1. MgNb2S4 in Pnnm, 600 K: r²SCAN κ_ph 6.8 W m⁻¹ K⁻¹, phonon thermal conductivity of the isotopically pure crystal 6.8 W m⁻¹ K⁻¹, lattice thermal conductivity at a grain size of 100 nm 5.0 W m⁻¹ K⁻¹, thermal diffusivity of the lattice 3.1 mm²/s, constant-volume volumetric heat capacity ρc_v 2.20 MJ/(m³ K), heat-capacity-weighted mean anharmonic linewidth relative to frequency (%) 1.5
2. Zn2PN3 in Cmc21, at 600 K: r²SCAN κ_ph ∥ a 13 W m⁻¹ K⁻¹, lattice thermal conductivity κ_l in the b direction 12 W m⁻¹ K⁻¹, c-axis lattice thermal conductivity 15 W m⁻¹ K⁻¹
3. Ca2CdAs2 in Cmc2_1, 300 K: r²SCAN+rVV10 κ_ph 2.0 W m⁻¹ K⁻¹, phonon thermal conductivity of the isotopically pure crystal 2.0 W m⁻¹ K⁻¹, lattice thermal conductivity at a grain size of 100 nm 1.4 W m⁻¹ K⁻¹, thermal diffusivity of the lattice 1.3 mm²/s, constant-volume volumetric heat capacity ρc_v 1.58 MJ/(m³ K), heat-capacity-weighted mean anharmonic linewidth relative to frequency (%) 2.2
4. RbH3P2O6 in P-1, 300 K: r²SCAN κ_ph 1.0 W m⁻¹ K⁻¹, phonon thermal conductivity of the isotopically pure crystal 1.0 W m⁻¹ K⁻¹, lattice thermal conductivity at a grain size of 100 nm 0.99 W m⁻¹ K⁻¹, thermal diffusivity of the lattice 0.59 mm²/s, constant-volume volumetric heat capacity ρc_v 1.72 MJ/(m³ K), heat-capacity-weighted mean anharmonic linewidth relative to frequency (%) 6.7
5. Na2HPO4 in P21/c, at 300 K: r²SCAN κ_ph 1.5 W m⁻¹ K⁻¹, phonon thermal conductivity of the isotopically pure crystal 1.5 W m⁻¹ K⁻¹, lattice thermal conductivity at a grain size of 100 nm 1.4 W m⁻¹ K⁻¹, thermal diffusivity of the lattice 0.63 mm²/s, constant-volume volumetric heat capacity ρc_v 2.36 MJ/(m³ K), heat-capacity-weighted mean anharmonic linewidth relative to frequency (%) 5.2
6. MnGa in R-3m, 300 K: r²SCAN (remark: metallic, and in good metals electrons carry most of the heat; the lattice part leaves out scattering by electrons, so may be too high) κ_ph 1.6 W m⁻¹ K⁻¹, phonon thermal conductivity of the isotopically pure crystal 1.6 W m⁻¹ K⁻¹, lattice thermal conductivity at a grain size of 100 nm 1.3 W m⁻¹ K⁻¹, thermal diffusivity of the lattice 0.60 mm²/s, constant-volume volumetric heat capacity ρc_v 2.68 MJ/(m³ K), heat-capacity-weighted mean anharmonic linewidth relative to frequency (%) 2.4
7. MgNiF6 in R-3, 600 K: r²SCAN+U κ_ph 4.8 W m⁻¹ K⁻¹, phonon thermal conductivity of the isotopically pure crystal 4.8 W m⁻¹ K⁻¹, lattice thermal conductivity at a grain size of 100 nm 4.0 W m⁻¹ K⁻¹, thermal diffusivity of the lattice 1.4 mm²/s, constant-volume volumetric heat capacity ρc_v 3.52 MJ/(m³ K), heat-capacity-weighted mean anharmonic linewidth relative to frequency (%) 4.3
8. CrPSe4 in C2/m, 300 K: r²SCAN+rVV10 κ_ph 4.7 W m⁻¹ K⁻¹, phonon thermal conductivity of the isotopically pure crystal 4.8 W m⁻¹ K⁻¹, lattice thermal conductivity at a grain size of 100 nm 2.7 W m⁻¹ K⁻¹, thermal diffusivity of the lattice 2.9 mm²/s, constant-volume volumetric heat capacity ρc_v 1.61 MJ/(m³ K), heat-capacity-weighted mean anharmonic linewidth relative to frequency (%) 0.88